Computed values

According to r2SCAN+rVV10, tetragonal Tl4Mg3Cl10 (I4/mmm) has a thallium 6s occupation number per atom of 2.0, an occupied Tl 6s band center relative to the valence band maximum of -2.68 eV, a thallium 6p occupation number per atom of 0.7, a chlorine 3p occupation number per atom of 5.6 and an occupied Cl 3p band center relative to the valence band maximum of -1.63 eV.